Simulation summary

formula, symmetry, case, functional, result
ordered Mg₀.₇₅Cd₀.₂₅O, Pmmm, -0.75% [100] uniaxial strain, DFT-r2SCAN, longest center-to-vertex distance in the Mg coordination polyhedron 2.218 Å; mean strain normal to the load axis 0.165 %
RuMgO₄, Pnc2, ε_biax = -0.8% in the (001) plane, DFT-r2SCAN, longest center-to-vertex distance in the Mg coordination polyhedron 2.084 Å; ε_zz (z normal to the (001) plane) 1.795 %
Cd₂MgSeSTe, Cm, ε_biax = +3% in the (001) plane, DFT-HSE06, longest center-to-vertex distance in the Mg coordination polyhedron 2.788 Å; ε_zz (z normal to the (001) plane) -3.577 %
KMgCuSe2, P2/c, at 6 GPa, DFT-r2SCAN, longest center-to-vertex distance in the Mg coordination polyhedron 2.542 Å; dilatation ΔV/V -17.04 %
ordered Mg₀.₅Zn₀.₅O, Pmn2₁, -, DFT-r2SCAN, longest center-to-vertex distance in the Mg coordination polyhedron 1.987 Å
Mg₂GeO₄ (magnesium orthogermanate), Imma, -1% [001] uniaxial strain, DFT-HSE06, longest center-to-vertex distance in the Mg coordination polyhedron 2.123 Å; mean strain normal to the load axis 0.264 %
MgZnTe2, Pmc21, -2.4% biaxial strain in the (100) plane, DFT-r2SCAN, longest center-to-vertex distance in the Mg coordination polyhedron 2.765 Å; ε_zz (z normal to the (100) plane) 2.321 %
Mg3CdSSeTe2, Cm, at 2 GPa, DFT-r2SCAN, longest center-to-vertex distance in the Mg coordination polyhedron 2.730 Å; dilatation ΔV/V -3.993 %